transition-state theory on optB88-vdW//r²SCAN+rVV10 (no better than guessing on published processes) gives the initial uptake of RuO4 after the inhibitor acetylacetone (enol) (100 Pa; a full layer wherever it stays) on bare TiN(100) surface relative to an amorphous Si₃N₄ surface with NH₂ and NH densities of 4.3 and 4.3 nm⁻² (precursor partial pressure 10 Pa) (remark: r2SCAN+rVV10 missed its lab check on sticking probabilities; first steps on ideal surfaces, not a film's selectivity; one patch of a glass that a learned potential made; the slab has a lower form; this approach missed its lab check on selectivity; uptake on TiN(100) is rough) a log₁₀ of the uptake-rate ratio of TiN(100) to Si₃N₄ at 150 °C of 0.5 and a log₁₀ of the uptake-rate ratio of TiN(100) to Si₃N₄ at 250 °C of 1.7.